When SrPtZn2 (R-3m) is calculated with r²SCAN, the theoretical band gap with spin-orbit coupling is 0.00 eV.

When Rb4ZnF6 (R-3c) is calculated with r²SCAN, the hole mass (in the ab plane) is 43 m_e.

We ran r2SCAN+rVV10 on C13H14Cl2N2Pb (P2_1/m) and found that its mean Bader charge (N) is -1.34 e, its mean Bader charge (H) is 0.05 e, its mean Bader charge (Pb) is 1.33 e, its mean Bader charge (C) is 0.16 e and its mean Bader charge (Cl) is -0.71 e.

When B2 RuSi is calculated with r²SCAN, the reflectance (450 nm) is 41 %, the reflectance (550 nm) is 38 %, the reflectance (633 nm) is 38 % and the reflectance (650 nm) is 38 %.

When Ag2HgSeBr2 (Cmc2_1) is calculated with r2SCAN+rVV10, the electrons per atom (filled shells, Br 4p) is 5.6 and the band centre from the valence band top (filled shells, Br 4p) is -2.62 eV.

When In2F3 (P-1) is calculated with r²SCAN, the elastic constant (C24) is 6.8 GPa, the elastic constant (C25) is 2.3 GPa, the elastic constant (C26) is 9.7 GPa, the elastic constant (C34) is -1.1 GPa, the elastic constant (C35) is 5.3 GPa and the elastic constant (C36) is 11.5 GPa.

We ran r²SCAN on HfZn2Ga5 (C2/m) and found that its permittivity at 633 nm (ε1) is -6.7 and its permittivity at 633 nm (ε2) is 38.

When FePt (Cm) is calculated with r²SCAN, the theoretical band gap with spin-orbit coupling is 0.00 eV. When FePt (P4/mmm) is measured, the band gap is 0 eV (metallic, no gap).